6-cation-layer CeO2(111) slab (fluorite, Fm-3m) in vacuum, 1×2 cell, bare, doped with 1 Hf for Ce per 102 Å² cell, dopants in the outermost cation layer / PBEsol on r²SCAN+rVV10 geometries (remark: the same calculation in r2SCAN+rVV10 missed its lab check) / segregation energy from the film's middle (negative if favorable): 0.174 eV per Hf